Calculated properties

At the rev-vdW-DF2 level, PtSi2 (space group No. 58) (using the PtGe2 cell parameters) shows an elastic Debye temperature of 326.4 K.
At the DFT-PBEsol level, ordered Ca5N2Se0.5S1.5 (space group No. 1) shows an elastic Debye temperature of 411.8 K.
According to DFT-PBEsol, SrGeF6 (space group R-3m) has an elastic Debye temperature of 319.2 K.
According to DFT (LDA), TlSbF6 (space group No. 166) (C2/m before relaxation) has an elastic Debye temperature of 184.1 K.